Within r2SCAN+rVV10, the reaction N-Zr(NMe2)3* + NH3 → N-Zr(NH2)(NMe2)2* + HNMe2 (co-reactant's ligand exchange; following N-H* + Zr(NMe2)4 → N-Zr(NMe2)3* + HNMe2; the grafted Zr is bonded to one NH and one NH2 of the surface) on β-Si3N4(0001) with 6.0 NH2 and 6.0 NH per nm² (1.50 nm² cell) is found to have a length of the newly formed Zr-N bond in the product of 2.05 Å and a length of the newly formed H-N bond in the product of 1.02 Å.